DFT results

Compound & Space group & Method & Result \\
\hline
Pb2C & Imma & DFT-LDA & cell volume per atom 22.7 Å3/atom \\
tetragonal tungsten disilicide & - & LAK & density of states N(E) averaged over approximately E$_{F}$ ± 0.2 eV 0.065 states/eV per atom \\